First-principles data

H-doped Σ3 (111)[11̄0] symmetric tilt grain boundary in bcc W (site of lowest segregation energy, one solute atom per 0.70 nm²) was studied in r2SCAN meta-GGA, where its closest H-W separation at the solute atom equals 2.00 Å, its Bader partial charge of the H impurity atom equals -0.44 e and its Voronoi volume of the H solute equals 11.2 Å3. H interstitial at the (114)[11̄0] symmetric tilt GB in C11b WSi₂ (site of lowest segregation energy, one solute atom per 0.82 nm²) was studied in r2SCAN meta-GGA, where its closest H-W separation at the solute atom equals 1.92 Å, its closest H-Si separation at the solute atom equals 2.29 Å, its Bader partial charge of the H impurity atom equals -0.36 e and its Voronoi volume of the H solute equals 9.5 Å3.